With ωB97X-D3(BJ), we obtain for an intermediate of the gas-phase ligand exchange RhF6 + SiCl4 → RhClF5 + SiCl3F (quartet, whose only reacting bonds are the old Rh-F and the new Si-F) a Si–F distance (bond formed in the reaction) of 1.65 Å and a Si-F Mayer bond order (bond formed by the reaction) of 0.87.
With ωB97X-D3(BJ), we obtain for the gas-phase silylation reaction ZrF4 + Si2Cl6 → Zr(SiCl3)F3 + SiCl3F a Si-F distance (new bond, second product) of 1.58 Å, a Mayer's bond order for the new silicon-fluorine bond in the second-listed product of 1.18 and a partial atomic charge of silicon in the second product (Hirshfeld method) of 0.42 e.